Simulation summary

ZrTaSn2Se8 in P2/m was studied in HSE06+D3(BJ), where its calculated bandgap energy equals 0.0 eV.